First-principles data

Calculations on gas-phase negative ion formation via e⁻ + FeOCl → FeCl + O⁻ with B2GP-PLYP-D3(BJ)//ωB97X-D3(BJ) (remark: not checked against measurements; a ground state's spin is unsure) yield a thermochemical threshold at 0 K of 3.25 eV.
Calculations on AlH₂(Me-amd)* → AlH₂* + Me-amd* on Al₃Sc(111) (Al/Sc termination) (Me-amd: N,N'-dimethylacetamidinate) with harmonic transition-state theory on optB88-vdW//rev-vdW-DF2 (remark: the same calculation in rev-vdW-DF2 missed its lab check on barriers; DFT didn't follow the whole path) yield a log₁₀ of the forward rate constant kf (s⁻¹) at 200 °C of 11.4, a log₁₀ of the forward rate constant kf (s⁻¹) at 300 °C of 12.1, a log₁₀ of the forward rate constant kf (s⁻¹) at 400 °C of 12.5, a log10 of the reverse reaction rate per site in s⁻¹ at unit coverages and 300 °C of 7.3 and a log₁₀ of the surface reaction probability per collision from the gas phase at 300 °C of 0.0.
Calculations on an O atom (bonded to C; 4.1 Å above the adsorbate-free surface's top heavy atom) of intact adsorbed Mo(CO)6 on bare Si(100) in the p(2×2) buckled-dimer reconstruction (coverage 0.85 per nm²) with r2SCAN ΔSCF on r2SCAN+rVV10 geometries (remark: not checked against measurements; at best metastable, as a reacted form is lower; less sure, as electrons probably drifted into a level that the hole pulls down) yield a core-level O 1s binding-energy shift (relative to O bonded to C in gaseous hexacarbonylmolybdenum) of -0.87 eV and a final-state (screening) part of the O 1s shift (relative to O bonded to C in gaseous hexacarbonylmolybdenum) of -1.53 eV.
Calculations on Hf₀.₅Zr₀.₅O₂:Ba (Pca2₁, 3.12% cation-site substitution, 1.56% of O sites vacant for charge balance) ((001) film at +2% biaxial strain, one quasi-random Zr16Hf15BaO63 cell) with r2SCAN+rVV10 (remark: not checked against measurements) yield an orientationally averaged static dielectric constant, clamped cell of 26.0, an εzz^S (static, z along the film normal) of 27.2, a mean optical dielectric constant of 4.86, an ε11^S (static, a = long axis) of 22.0, a constant-strain static dielectric constant, b-axis component of 28.8 and a static dielectric constant parallel to the polarization axis c at constant strain of 27.2.